Calculated properties

- WCo3 (Pmmn): r2SCAN mean onsite force constant of the tungsten atoms 213 N/m, mean onsite force constant of the cobalt atoms 179 N/m
- BiMoO4F (C2/m): r2SCAN mean onsite force constant of the bismuth atoms 182 N/m, mean onsite force constant of the molybdenum atoms 972 N/m, mean onsite force constant of the oxygen atoms 240 N/m, mean onsite force constant of the fluorine atoms 81 N/m